Mg3Ga8 [C2/m, #12]; r2SCAN; volume 18 Å³/atom
Sr5PtAu [P21/m]; r2SCAN; volume 39 Å³/atom
BaPdSi [P21/c, #14]; r2SCAN; volume 26 Å³/atom
Pr2MgIrO6 [P21/c, #14]; r2SCAN; volume 12 Å³/atom
Ca2LaFe2GaO8 [Pm, #6]; r2SCAN+U; volume 12 Å³/atom
CaAu2Al3 [C2/m]; r2SCAN; volume 20 Å³/atom
Ag2NiMnO4 [P2/m, #10]; r2SCAN+U; volume 12 Å³/atom
Ra2AlH7 [C2/c, #15]; r2SCAN; volume 15 Å³/atom
ZnInCrS4 [Imma]; r2SCAN; volume 20 Å³/atom
Hf2CrNi9 [P4/mmm, #123]; r2SCAN; volume 12 Å³/atom
La3Ir8Sn [R3m, #160]; r2SCAN; volume 19 Å³/atom
SrMg2PtSi [I4mm, #107]; r2SCAN; volume 22 Å³/atom